According to RPA@r²SCAN, tetragonal Hf1 O8 Si1 Zr2 in I-42m, No. 121 has a Zr3SiO8–Hf3SiO8 mixing energy (I-42m endmembers as reference) of 0.475 meV/atom.